Calculated properties

According to GGA-PBEsol, P_Ga⁰ (next to 1 N) in Ga2Al2N3P (R3m, #160) (pure-element reservoirs, 32-atom supercell) has a formation energy of 0.46 eV. At the r2SCAN+SOC level, Va_Ba⁰ (site 2 of 3) in Ba7Bi3O2 (I4/mmm, #139) (pure-element reservoirs, 24-atom supercell) (remark: doubtful: it includes the strain energy of another functional's geometry) shows a formation energy of 1.30 eV. According to r2SCAN-L, Va_F⁰ in HgGeF6 (R-3, #148) (pure-element reservoirs, 32-atom supercell) (remark: doubtful: it includes the strain energy of another functional's geometry) has a formation energy of 3.77 eV. According to SevenNet-l3i5+D3(BJ) (machine-learned potential), Va_Al⁰ (site 2 of 2) in Al4TiGeO10 (Amm2, #38) (pure-element reservoirs, 48-atom supercell) has a formation energy of 11.38 eV.